First-principles data

## (0001)-oriented wurtzite-phase ZnO, surface-hydroxylated to 5.6 bridging OH groups/nm², surface Zn atom (bonded to 3 O, and to O of the adsorbate; 1.3 Å below the adsorbate-free surface's top heavy atom; one of 2 alike) beside the adsorbed product of the step OH* + H2O2 → OOH* + H2O, surface coverage 0.92 nm⁻²
r²SCAN ΔSCF on r²SCAN+rVV10 geometries results
remark: the slab has an unscreened polarization field; the product may have lower forms
final-state (screening) part of the Zn 2p3/2 shift (relative to the substrate's own line): 0.13 eV